Computed values

formula & case & functional & work function change on adsorption (one adsorbate per 1.46 nm²) [eV] & highest harmonic wavenumber of the adsorbate [cm-1] \\
\hline
Al(Me-amd)(C2H5) adsorbed on Al-terminated θ-CuAl2(001) & Me-amd: N,N'-dimethylacetamidinate & rev-vdW-DF2 & -0.37 & 3013 \\